| Compound | Symmetry | System | Theory | Remark | Result |
|---|---|---|---|---|---|
| trigonal SnGeSi | P$\bar{3}$m1, no. 164 | [11$\bar{2}$0], [1$\bar{1}$00] shear strain component = +1.8% | r²SCAN | - | calculated E$_{g}$ 0.00 eV |
| rhombohedral Ag$_{2}$Zn$_{3}$ | R$\bar{3}$m, no. 166 | - | HSE06 | - | density of states within about 0.2 eV of the Fermi energy 0.199 states/eV per atom |
| rhombohedral Sc$_{3}$S$_{2}$ | R$\bar{3}$m, no. 166 | - | PET-OMat-S (machine-learned potential) | - | VRH shear modulus G 44.04 GPa; VRH Young's modulus 112.2 GPa; elastic stiffness c11 143.8 GPa; elastic stiffness c12 39.38 GPa; elastic stiffness c13 57.62 GPa; elastic stiffness c33 147.7 GPa |
| cubic Ge$_{6}$SiO$_{8}$ | F$\bar{4}$3m, no. 216 | - | MS-B86bl | - | V/N 16.9 Å3/atom |
| monoclinic Ba$_{2}$SiS$_{4}$ (barium orthothiosilicate) | P2$_{1}$/m, no. 11 | - | PBEsol | - | VRH shear modulus G 18.36 GPa; VRH Young's modulus 46.37 GPa; Poisson's ratio (Voigt–Reuss–Hill average) 0.263; longitudinal wave velocity of the polycrystalline aggregate 3.808 km/s; S-wave velocity of the polycrystalline material 2.160 km/s; Debye temperature from elastic constants 241.4 K |
| tetragonal Lu$_{2}$SbO$_{2}$ | I4/mmm, no. 139 | - | PBEsol | - | calculated E$_{g}$ 0.00 eV |
| cubic Ti$_{3}$TaN | Pm$\bar{3}$m, no. 221 | - | RPA@r²SCAN | - | formation energy per atom -0.71 eV per atom |
| tetragonal Li$_{2}$IBr | I$\bar{4}$2d, no. 122 | - | r²SCAN | - | V/N 28.8 Å3/atom |
| NbCo4Al5 | P4/mmm | - | PBEsol | - | electrical resistivity at 300 K 10.8 μΩ·cm |
| triclinic I$_{4}$BrCl | P1, no. 1 | - | DD-r²SCANH | - | calculated E$_{g}$ 2.61 eV |
| TiTaW4 | Cmmm | - | LAK | - | density of states within about 0.2 eV of the Fermi energy 0.688 states/eV per atom |
| orthorhombic Mg$_{2}$SO | Cmmm, no. 65 | - | HSE06 | - | formation energy per atom -2.04 eV per atom |
| rhombohedral PtSSe | R$\bar{3}$m, no. 166 | - | LDA | - | V/N 19.0 Å3/atom |
| Pb6CdSTe6 | R3m | -0.75% biaxial strain in the (0001) plane | HSE06 | without LO-TO splitting | highest Γ-point phonon frequency 193 cm-1 |
| trigonal Ga$_{4}$P$_{2}$AsSb | P3m1, no. 156 | uniaxially strained by -2% along [1$\bar{1}$00] | SG4 | without LO-TO splitting | highest Γ-point phonon frequency 361 cm-1 |
| Heusler TiCu$_{2}$In | Fm$\bar{3}$m, no. 225 | - | PBEsol+DMFT | - | largest local d moment surviving at long times in the paramagnet 0.206 Bohr magnetons; instantaneous d-shell moment (maximum over sites) 1.690 Bohr magnetons; m*/m$_{band}$ 1.208 |
| trigonal BaTiAs$_{2}$O$_{8}$ | P$\bar{3}$, no. 147 | - | MACE-MPA-0+D3(BJ) (machine-learned potential) | - | elastic stiffness c44 23.96 GPa; Poisson's ratio (Voigt–Reuss–Hill average) 0.252; longitudinal wave velocity of the polycrystalline aggregate 4.019 km/s; S-wave velocity of the polycrystalline material 2.315 km/s; Debye temperature from elastic constants 313.5 K |
| CdHgZn2S4 | I-42m | on the lattice of MgHgZn2S4 | r²SCAN | - | calculated lowest direct bandgap 1.489 eV |
| orthorhombic HfTiCN | Pmn2$_{1}$, no. 31 | - | PBEsol | - | V/N 11.3 Å3/atom |
| Ga2FeAsS3 | Cm | - | r²SCAN | not the ground state | largest local magnetic moment (spin contribution) 3.660 Bohr magnetons |
| RbScGeCl6 | P312 | - | GAM | doubtful | directional harmonic mean hole mass ⟨1/m$_{h}$*⟩⁻¹ 5.374 mₑ |
| TiPdSi | P63mc | - | PET-OMat-S (machine-learned potential) | without LO-TO splitting | highest Γ-point phonon frequency 331 cm-1 |
| tetragonal Ba$_{2}$AlTaO$_{6}$ (barium aluminum tantalate) | P4/mmm, no. 123 | - | PBEsol | - | V/N 12.7 Å3/atom |
| Nb2Pd | P4/nmm | at 2 GPa | PBEsol | - | lowest optical phonon frequency at Γ (imaginary shown as negative) 72.48 cm-1 |